r2SCAN+rVV10 gives a Cl atom (in C10H10ClHf; bonded to Hf; accepting an H bond from O) of reacted HfCp2Cl2 (split into C10H10ClHf (on O) and Cl (on Zr)) on hydroxylated monoclinic ZrO2(-111), with 4.5 bridging OH per nm² (coverage 0.75 per nm²) (remark: other products may be lower) an internuclear distance of the chlorine-hafnium bond of 2.43 Å, an acceptor···H separation in the H bond accepted from O–H of 2.31 Å and a perpendicular height above the outermost heavy atom of the adsorbate-free substrate of 2.1 Å.